Relaxed structures from a DFT study of these cases:
- the reaction Mg* + 2 F* → Mg vacancy + MgF2(g) at a top Mg atom (originally bonded to 5 F) on MgF2(110)
- the reaction Mg* + 2 F* + 2 PEt3(g) → Mg vacancy + MgF2(PEt3)2(g) at a top Mg atom (originally bonded to 5 F) on MgF2(110)
- the vacancy left by removing a top Mg atom (originally bonded to 5 F) and 2 F on MgF2(110)
- the etch reaction MgF2(s) + 2 PEt3(g) → MgF2(PEt3)2(g) of bulk MgF2 (P42/mnm)
- a top Mg atom (originally bonded to 5 F) carrying 1 PEt3 on MgF2(110)

They can include metastable forms and reference structures, such as a clean host or a free molecule. Learned potentials proposed many of the starting structures, and made any amorphous part.

A molecule (C12F2H30MgP2), relaxed in r2SCAN+rVV10:
47
C12F2H30MgP2
Mg -0.014 -0.296 -1.906
F 0.205 1.354 -2.597
F -0.04 -2.03 -2.401
P 1.951 -0.287 -0.126
C 1.69 0.294 1.604
C 2.933 0.46 2.471
C 2.762 -1.921 0.081
C 3.032 -2.596 -1.263
C 3.292 0.798 -0.757
C 2.849 2.258 -0.836
H 1.141 1.238 1.538
H 1 -0.426 2.056
H 3.606 1.215 2.063
H 2.656 0.778 3.478
H 3.49 -0.473 2.563
H 3.683 -1.81 0.662
H 2.075 -2.531 0.675
H 3.461 -3.588 -1.11
H 3.744 -2.022 -1.858
H 2.108 -2.699 -1.836
H 4.189 0.674 -0.142
H 3.536 0.432 -1.757
H 2.635 2.664 0.155
H 3.635 2.872 -1.278
H 1.952 2.347 -1.453
P -2.223 -0.064 -0.52
C -3.66 0.65 -1.415
C -4.927 0.891 -0.602
C -2.837 -1.651 0.17
C -1.687 -2.492 0.722
C -2.029 1.01 0.957
C -1.568 2.415 0.573
H -3.304 1.576 -1.874
H -3.856 -0.035 -2.245
H -4.76 1.617 0.196
H -5.72 1.285 -1.239
H -5.296 -0.029 -0.147
H -3.6 -1.466 0.931
H -3.319 -2.182 -0.656
H -2.056 -3.439 1.12
H -1.171 -1.977 1.536
H -0.963 -2.707 -0.067
H -2.959 1.037 1.532
H -1.282 0.525 1.591
H -2.347 2.951 0.029
H -1.322 3.001 1.46
H -0.69 2.381 -0.078

A molecule (C12F2H30MgP2), relaxed in r2SCAN+rVV10:
47
C12F2H30MgP2
Mg 0.119 0.421 -1.522
F -0.439 2.112 -1.816
F 0.863 -0.937 -2.45
P 1.751 0.789 0.51
C 1.026 0.889 2.2
C 1.968 1.287 3.331
C 3.103 -0.443 0.663
C 3.756 -0.726 -0.69
C 2.63 2.388 0.303
C 1.669 3.574 0.329
H 0.187 1.588 2.132
H 0.583 -0.093 2.394
H 2.388 2.28 3.17
H 1.437 1.306 4.284
H 2.797 0.585 3.43
H 3.839 -0.103 1.398
H 2.649 -1.357 1.059
H 4.506 -1.512 -0.594
H 4.261 0.161 -1.078
H 3.01 -1.039 -1.424
H 3.414 2.48 1.062
H 3.131 2.335 -0.667
H 1.213 3.694 1.314
H 2.2 4.499 0.1
H 0.871 3.439 -0.404
P -2.06 -0.766 -0.668
C -2.863 -1.602 -2.093
C -2.011 -2.723 -2.685
C -1.918 -2.087 0.608
C -0.558 -2.783 0.596
C -3.391 0.314 -0.014
C -3.717 1.459 -0.973
H -3.847 -1.968 -1.779
H -3.033 -0.826 -2.845
H -1.944 -3.57 -2
H -2.458 -3.089 -3.611
H -0.998 -2.374 -2.899
H -2.084 -1.604 1.576
H -2.733 -2.806 0.473
H -0.342 -3.239 -0.369
H 0.242 -2.065 0.789
H -0.51 -3.559 1.362
H -4.276 -0.289 0.212
H -3.023 0.714 0.936
H -4.176 1.087 -1.89
H -2.813 2.007 -1.246
H -4.423 2.153 -0.514
